Computed values

Calculations on an N atom (in BCl2H5HfN3; bonded to 2 H, B and Hf) of the adsorbed product of the step Hf-N-H* + BCl3 → Hf-N-BCl2* + HCl (earlier: HfCl4 binds at N-H and loses Cl as HCl, then NH3 replaces the grafted group's Cl with NH2, releasing HCl (three times)) on β-Si3N4(0001) with 6.0 NH2 and 6.0 NH per nm² (coverage 0.67 per nm²) with PBEsol ΔSCF on r2SCAN+rVV10 geometries (remark: not checked against measurements; the product may have lower forms) yield a N 1s core-level shift with respect to N bound to 3 H atoms in gaseous NH3 of -3.03 eV.